Simulation summary

With HSE06, we obtain for neutral Mo_Te (3-fold site) in rhombohedral BaMo6Te8 [R-3, rhombohedral] (30-site supercell) (remark: doubtful: the average over energy may be far from the value at the Fermi level itself, and can even change the other way) a density of states within about 0.4 eV of the Fermi level of 0.241 states/eV per atom.
Calculations on neutral Va_Nb (next to 4 Nb and 4 V) in cubic Nb3V [Fm-3m, cubic] (32-atom supercell, V-rich conditions) with TM (remark: doubtful: it includes the strain energy of another functional's geometry) yield a defect formation energy of 3.06 eV.
Calculations on a free-standing 2D crystal of monoclinic Hf3PtS8 [P2/m, monoclinic] (number of layers: 1) with rVV10 yield a hole mass (harmonic mean over directions) of 0.475 m_e.
With PBEsol, we obtain for Co_Mn in cubic MnGa12 [Im-3, cubic] (substitution level 1/4) (remark: doubtful) a density of states within about 0.4 eV of the Fermi level of 0.351 states/eV per atom and a spin polarisation near the Fermi level of 4.73 %.
With r2SCAN+SOC, we obtain for Si_In in rhombohedral CaInB2O6 [R-3, rhombohedral] (substitution level 1/4) a substitution energy of -4.05 eV.
With r2SCAN, we obtain for Sn substituting for Ta in TaNbMnB4 [Imm2] (1 in 5) a density of states within about 0.4 eV of the Fermi level of 0.250 states/eV per atom, a spin polarisation near the Fermi level of -4.30 %, a net spin moment of the cell of 12.59 μB and a largest spin moment on one atom of 2.783 μB.
With r2SCAN, we obtain for a tetragonal LaRhGa(1 0 0) slab [P4/nmm, tetragonal] (10.7-Å-thick slab) a surface energy of 1.05 J/m².
Calculations on monoclinic In5AlP6 [Pm, monoclinic] with PBEsol yield a volume of 24.5 Å³ per atom.
With r2SCAN, we obtain for a neutral Ga-on-Cu antisite in CuGaSi2O6 [R3] (40-atom cell, from the pure elements) a defect formation energy of 2.03 eV.
Calculations on Cd_In in monoclinic Sr3MgIn [C2/c, monoclinic] (substitution level 1/6) with PET-MAD-S 1.6 (machine-learned potential) yield a substitution energy of 0.58 eV.
Calculations on Cd_Tl (site 2 of 2) in monoclinic LaScTl2Se4 [P2/m, monoclinic] (substitution level 1/8) with BLYP+U (remark: doubtful: the moment doesn't fit the electron count, so bands are partly filled on this k-mesh) yield a net spin moment of the cell of 0.660 μB and a largest spin moment on one atom of 0.143 μB.
With HSE06, we obtain for neutral Vac_S (next to 5 Cd and 1 Sn) in tetragonal Cd3SnS4 [P4/mmm, tetragonal] (32-atom cell, chemical potentials of the pure elements) (remark: doubtful: it includes the strain energy of another functional's geometry) a defect formation energy of 2.63 eV.